Computed values

Formula; Space group; System; Theory; Result
TcZn₃Tl₂F₁₂; R3̄m, rhombohedral; -; r2SCAN; "effective DOS Nv (T = 300 K) 2.1e+21 per cm³; energy separation to the next valence band of the same spin 0.00 eV; depth of the opposite-spin valence-band top below the VBM 0.04 eV"
Na₃SbBO₇P; P2₁/m, monoclinic; -; r2SCAN; "electric field gradient Vzz at Sb -36.9 ×10²¹ V/m²; asymmetry parameter η of the Sb EFG tensor 0.16; Sb quadrupolar coupling constant CQ (absolute value) 485 MHz; highest zero-field quadrupole resonance frequency of the Sb nuclei 145 MHz; electric field gradient Vzz at B 2.56 ×10²¹ V/m²; asymmetry parameter η of the B EFG tensor 0.55"
AlSCl; C2/m, monoclinic; -; r²SCAN+rVV10; "S quadrupolar coupling constant CQ (absolute value) 5.80 MHz; highest zero-field quadrupole resonance frequency of the S nuclei 3.28 MHz; electric field gradient Vzz at Cl 13.0 ×10²¹ V/m²; asymmetry parameter η of the Cl EFG tensor 0.14; Cl quadrupolar coupling constant CQ (absolute value) 25.7 MHz; highest zero-field quadrupole resonance frequency of the Cl nuclei 12.9 MHz"
RuZn₂Cl₈; P1̄, triclinic; -; r²SCAN+rVV10 shifted to the HSE06 gap; "calculated optical absorption onset relative to Eg 0.01 eV; photon energy hν at the 10 per micron onset of direct absorption 1.86 eV; theoretical maximum power conversion efficiency of a 0.5 μm thick solar cell from direct absorption 21.5 %"
AgFe₂Hf₃; P4/mmm, tetragonal; -; r2SCAN; maximum integrated spin magnetization within an atomic sphere 1.46 μ_B
Pd₁₂CrSb₃; P4/mmm, tetragonal; Mössbauer hyperfine parameters of 121Sb; r2SCAN; average Mössbauer isomer shift (IS) referenced to InSb 0.57 mm/s
ordered In₃.₇₅Ga₀.₂₅Sn; P4/mmm, tetragonal; -; r2SCAN; "reflectivity at 450 nm 89 %; reflectivity at 550 nm 88 %; reflectivity at 633 nm 88 %; reflectivity at 650 nm 88 %"
Al₂Pd₂MgSc; P3̄m1, trigonal; -; r2SCAN; "bare intraband plasma frequency ħω_p 5.84 eV; position of the lowest plasmon resonance 14.08 eV; −ε′/ε″ (633 nm) 0.88; solar absorptivity of the opaque material 35 %; luminous transmittance of a 10 nm thick film 42 %; width of the energy range where the principal components of Re ε differ in sign 0.00 eV"